Q: What does TM give for S4Se2Sn2Ti (space group #12) (remark: doubtful: it includes the strain energy of another functional's geometry)?
A: The formation energy is -0.75 eV per atom.

Task: estimate the PBEsol+DMFT result for Al3Ru2 (space group #139).
Answer: largest lasting moment of a d shell in the paramagnet 0.044 μB, largest instantaneous moment of a d shell 1.365 μB and mass enhancement of the quasiparticles 1.081

Task: estimate the HSE06 result for HfN5Zr4 (space group #139) (under biaxial strain of +2.4% in the (001) plane).
Answer: calculated band gap 0.00 eV

Q: What does optB88-vdW give for Ag3La2Pt3 (space group #38)?
A: The formation energy is -0.58 eV per atom.

Task: estimate the MACE-MPA-0 (machine-learned potential) result for Au3In6Pd (space group #156).
Answer: elastic constant C44 17.71 GPa, Poisson's ratio (Hill average) 0.386, longitudinal speed of sound in a polycrystal 2.827 km/s, transverse speed of sound in a polycrystal 1.219 km/s and elastic Debye temperature 142.5 K

Q: What does HSE12 give for AgAlScZn (space group #216) (at the lattice parameters of ScCuZnAl)?
A: The calculated band gap is 0.00 eV.

Task: estimate the r2SCAN result for O7Si2VZr (space group #5) (↑↓↑↓ spin stacking of (001) planes).
Answer: largest spin moment on one atom 2.625 μB and energy relative to the ferromagnetic start -0.38 meV per V atom

Q: What does r2SCAN give for NiRhTi4 (space group #123)?
A: The lattice constant a is 3.029 Å, the lattice constant c is 9.728 Å, the density is 6.569 g/cm³, the mean distance to the nearest neighbour is 2.645 Å, the shortest distance from Rh to its first shell of neighbours is 2.673 Å and the longest distance from Rh to its first shell of neighbours is 2.673 Å.